formula & symmetry & case & method & remark & surface energy [J/m²] \\
\hline
Ta$_6$Nb$_5$ & No. 12 & (100) slab, 11.7 Å film & SevenNet-0 (machine-learned potential) & - & 2.64 \\
MgAg$_2$TiS$_4$ & No. 82 & (100) slab, 14.1 Å film & hybrid DFT (HSE06) & - & 0.44 \\
Ga$_4$N$_2$PAs & No. 8 & (010) slab, 3.5 Å film & DFT (r2SCAN) & - & 0.21 \\
CoPdP & No. 129 & (100) slab, 3.6 Å film & TM & doubtful: it includes the strain energy of another functional's geometry & 2.09 \\